Within r²SCAN, K2UZrS4 (P2/m) is found to have an electrons per atom (filled shells, K 3p) of 6.0, a band centre from the Fermi level (filled shells, K 3p) of -15.41 eV, an electrons per atom (filled shells, U 6d) of 2.3, an electrons per atom (filled shells, U 5f) of 3.0, a band centre from the Fermi level (filled shells, U 5f) of -0.93 eV and an electrons per atom (filled shells, Zr 4d) of 2.8.
Y6MoSb2 (P-62m) was studied in r2SCAN+rVV10 (remark: metallic, and in good metals electrons carry most of the heat), where its bulk over shear modulus equals 1.61, its longitudinal sound speed equals 4.42 km/s, its transverse sound speed equals 2.58 km/s, its mean sound speed equals 2.86 km/s, its Debye temperature equals 281 K and its minimum lattice thermal conductivity equals 0.58 W/(m K).
Sr5SnSe6 (C2/m) was studied in HSE, where its computed least direct gap equals 2.98 eV, its computed band gap with spin-orbit coupling equals 2.68 eV and its computed least direct gap with spin-orbit coupling equals 2.96 eV.
Sr2AuTe (Cmcm) was studied in r2SCAN+rVV10 (remark: metallic, and in good metals electrons carry most of the heat), where its bulk over shear modulus equals 1.96, its longitudinal sound speed equals 3.12 km/s, its transverse sound speed equals 1.72 km/s, its mean sound speed equals 1.92 km/s, its Debye temperature equals 177 K and its minimum lattice thermal conductivity equals 0.35 W/(m K).